Calculated properties

beta-silicon nitride, substitutional C on the Si site adjacent to substitutional Ti on the Si site, charge -3, spin 1/2, about C1 symmetry, nucleus: Si with 4 N at 1.65 to 1.75 Å, 3.08 Å from the atom with the most spin / HSE06 / net unpaired spin inside the atomic Voronoi polyhedron 0.004 electrons / spin-up minus spin-down s occupation in the atom's PAW sphere 0.002 electrons / l = 1 component of the spin population in the atom's PAW sphere 0.002 electrons
monoclinic HfO2 [P21/c], Ca on Hf's site next to W on Hf's site, charge +1, spin 1/2, about C1 symmetry, nucleus: Hf with 7 O at 2.04 to 2.23 Å, 2.22 Å from the atom with the most spin / DD-PBE0 on HSE06 geometries (remark: this charge is never the stable one) / net unpaired spin inside the atomic Voronoi polyhedron -0.011 electrons
monoclinic zirconia [No. 14], substitutional F on the O site adjacent to substitutional Y on the Zr site, charge -1, spin 1/2, on the O site with 3 Zr at a mean 2.09 Å, about C1 symmetry, nucleus: Y with 6 O at 2.16 to 2.34 Å and 1 F at 2.24 Å, part of the defect, 4.24 Å from the atom with the most spin / PBEsol on HSE06 geometries / net unpaired spin inside the atomic Voronoi polyhedron 0.001 electrons
3C-silicon carbide [No. 216], substitutional Ni on the Si site, 3C polytype, charge -1, spin 3/2, about Td symmetry, nucleus: Si with 4 C at 1.85 to 1.90 Å, 3.07 Å from the atom with the most spin, mean of 12 alike / HSE06 / net unpaired spin inside the atomic Voronoi polyhedron 0.014 electrons / integrated d spin density inside the atomic PAW sphere 0.007 electrons
silicon, substitutional Au atom adjacent to a substitutional Te atom, charge +1, spin 1, about C3v symmetry, nucleus: Te with 3 Si at 2.57 Å and 1 Au at 2.74 Å, part of the defect, 2.74 Å from the atom with the most spin / DD-PBE0 on HSE06 geometries (remark: the ground state is unsure) / net unpaired spin inside the atomic Voronoi polyhedron 0.015 electrons
alpha-Al2O3 [R-3c], C on O's site next to Si on Al's site, charge +1, spin 1, about C1 symmetry, nucleus: C with 1 Si at 1.83 Å and 3 Al at 2.00 to 2.18 Å, part of the defect and with the most spin / r2SCAN on HSE06 geometries / net unpaired spin inside the atomic Voronoi polyhedron 1.432 electrons
rutile titanium dioxide [No. 136], substitutional Ru on the Ti site, charge +1, spin 3/2, about D2h symmetry, nucleus: Ti with 6 O at 1.93 to 2.02 Å, 3.59 Å from the atom with the most spin, mean of 4 alike / HSE06 / net unpaired spin inside the atomic Voronoi polyhedron 0.005 electrons / spin-up minus spin-down s occupation in the atom's PAW sphere 0.001 electrons / l = 1 component of the spin population in the atom's PAW sphere 0.001 electrons / integrated d spin density inside the atomic PAW sphere 0.004 electrons
HfZrO4 [Pc], Y on Hf's site next to a vacancy of O, polar orthorhombic phase, Hf and Zr in alternate (001) planes, charge 0, spin 1/2, on the O site with 2 Hf and 1 Zr at a mean 2.11 Å, about C1 symmetry, nucleus: Hf with 6 O at 2.02 to 2.22 Å, 3.6 Å from the atom with the most spin / DD-PBE0 on HSE06 geometries / net unpaired spin inside the atomic Voronoi polyhedron 0.144 electrons
tetragonal rutile tin dioxide, substitutional Co on the Sn site, charge +1, spin 1, about C2v symmetry, nucleus: Sn with 6 O at 2.04 to 2.13 Å, 3.58 Å from the atom with the most spin, mean of 2 alike / r2SCAN on HSE06 geometries (remark: the ground state is unsure) / net unpaired spin inside the atomic Voronoi polyhedron -0.001 electrons
hafnium silicate [No. 141], antisite Si on the Hf sublattice adjacent to antisite Si on the Hf sublattice, charge -1, spin 1/2, about C1 symmetry, nucleus: Si with 4 O at 1.67 to 2.07 Å, part of the defect and with the most spin / r2SCAN on HSE06 geometries (remark: this charge is never the stable one) / net unpaired spin inside the atomic Voronoi polyhedron 0.580 electrons
gallium arsenide, interstitial W atom, charge +3, spin 3/2, about Td symmetry, nucleus: Ga with 4 As at 2.37 to 2.53 Å and 1 W at 2.69 Å, 2.69 Å from the atom with the most spin, mean of 4 alike / HSE06 / net unpaired spin inside the atomic Voronoi polyhedron 0.029 electrons / spin-up minus spin-down s occupation in the atom's PAW sphere -0.009 electrons / l = 1 component of the spin population in the atom's PAW sphere -0.013 electrons / integrated d spin density inside the atomic PAW sphere 0.029 electrons
gallium phosphide, substitutional Te on the P site adjacent to the Ga vacancy, charge -1, spin 1/2, about Cs symmetry, nucleus: P with 3 Ga at 2.35 Å, with the most spin / r2SCAN on HSE06 geometries / net unpaired spin inside the atomic Voronoi polyhedron 0.583 electrons
wurtzite GaN [P63mc], Mn on Ga's site next to interstitial F, charge 0, spin 3/2, about Cs symmetry, nucleus: F with 1 Mn at 1.82 Å and 2 Ga at 2.04 Å, part of the defect, 1.82 Å from the atom with the most spin / PBEsol on HSE06 geometries / net unpaired spin inside the atomic Voronoi polyhedron 0.017 electrons
aluminum nitride, substitutional Ti on the Al site adjacent to substitutional Zr on the Al site, charge -1, spin 1/2, about Cs symmetry, nucleus: Ti with 4 N at 2.01 to 2.09 Å, part of the defect, 2.66 Å from the atom with the most spin / HSE06 (remark: the ground state is unsure) / net unpaired spin inside the atomic Voronoi polyhedron 0.096 electrons / spin-up minus spin-down s occupation in the atom's PAW sphere 0.001 electrons / l = 1 component of the spin population in the atom's PAW sphere 0.025 electrons / integrated d spin density inside the atomic PAW sphere -0.023 electrons
carbon [No. 227], substitutional Al atom adjacent to a substitutional Al atom, charge +1, spin 1/2, about Cs symmetry, nucleus: C with 4 C at 1.53 to 1.56 Å, 2.4 Å from the atom with the most spin / r2SCAN on HSE06 geometries / net unpaired spin inside the atomic Voronoi polyhedron 0.031 electrons
zinc-blende Si0.5Ge0.5 [No. 216], substitutional Sn on the Ge site adjacent to the Si vacancy, an ordered alloy, charge +1, spin 1/2, about Cs symmetry, nucleus: Si with 4 Ge at 2.40 Å, 6.09 Å from the atom with the most spin, mean of 2 alike / DD-PBE0 on HSE06 geometries (remark: sensitive to the k-mesh) / net unpaired spin inside the atomic Voronoi polyhedron 0.014 electrons
indium phosphide, substitutional N on the P site adjacent to the P vacancy, charge 0, spin 1/2, about C1 symmetry, nucleus: In with 1 N at 2.23 Å and 3 P at 2.58 to 2.59 Å, 3.72 Å from the atom with the most spin / HSE06 (remark: this charge is never the stable one) / net unpaired spin inside the atomic Voronoi polyhedron 0.018 electrons / spin-up minus spin-down s occupation in the atom's PAW sphere 0.007 electrons / l = 1 component of the spin population in the atom's PAW sphere 0.013 electrons / integrated d spin density inside the atomic PAW sphere 0.002 electrons